According to r²SCAN+rVV10, Si(111) terminated with 1 ML H (one per top Si atom) and loaded with 5.2 HCl/nm² (in-plane supercell area: 1.15 nm2) (remark: a rebuilt layer, which a real surface needn't reach; from a provisional projection) has an arithmetic mean of the Cl-Si ICOHP over added Cl atoms bonded to 1 Si of -7.15 eV and a mean BO(Cl–Si) by ICOBI, added Cl bonded to 1 Si of 0.89.
At the r²SCAN+rVV10 level, the initially bare β-Si3N4(10-10) surface after substitution of 3 Cl for each of 4.5 N atoms per nm² (in-plane supercell area: 1.32 nm2) (remark: a rebuilt layer, which a real surface needn't reach; from a provisional projection) shows an arithmetic mean of the Cl-Si ICOHP over added Cl atoms bonded to 1 Si of -7.78 eV and a mean BO(Cl–Si) by ICOBI, added Cl bonded to 1 Si of 0.89.
According to r²SCAN+rVV10, an α-quartz SiO2(0001) slab with 3.5 HCl adsorbed per nm² of its initially bare, Si–O–Si-bridged face (in-plane supercell area: 1.44 nm2) (remark: a rebuilt layer, which a real surface needn't reach; from a provisional projection) has an arithmetic mean of the Cl-Si ICOHP over added Cl atoms bonded to 1 Si of -7.81 eV and a mean BO(Cl–Si) by ICOBI, added Cl bonded to 1 Si of 0.86.